First-principles data

ordered In0.75Ga0.25As0.25Sb0.75 in R3m, rhombohedral
functional: DFT (PBEsol)
lowest Γ-point phonon frequency excluding acoustic modes (imaginary reported as negative): 29.17 cm^-1